Within LDA, a (11-20) slab of Ca1 Sb2 Zn2 (P-3m1) (4.4 Å thick) is found to have an E_vac − E_CBM of 3.56 eV.
The (11-20) surface of SnSi2Ge3 (P3m1) (6.1 Å film, hydrogen-capped) was studied in PBEsol, where its E_vac − E_CBM equals 3.08 eV.
Within PBEsol, a (110) slab of Cl3 Cs1 Sr1 (Cmcm) (16.5 Å thick) is found to have an E_vac − E_CBM of 1.92 eV.
Within r2SCAN, a (11-20) slab of As1 In3 P2 (P3m1) (6.4 Å thick) is found to have an E_vac − E_CBM of 4.46 eV.
A 2D slab of 4H-SnS2 (2-layer) was studied in r2SCAN+rVV10, where its E_vac − E_CBM equals 5.31 eV. Measurements on SnS2 (P-3m1) find an electron affinity of 4.16 eV (single crystal, 300 K, slight surface contamination, possible band bending, XPS and IPES).
A (001) slab of diamond-cubic Ge (Fd-3m) (17.3 Å slab, dangling bonds saturated with H) was studied in HSE06, where its E_vac − E_CBM equals 3.73 eV.
Within PBE, the (11-20) surface of InAlSb2 (R3m) (4.5 Å film) is found to have an E_vac − E_CBM of 3.77 eV.
Within PBE, the (11-20) surface of Mg5S3Se2 (R3m) (4.1 Å film) is found to have an E_vac − E_CBM of 3.27 eV.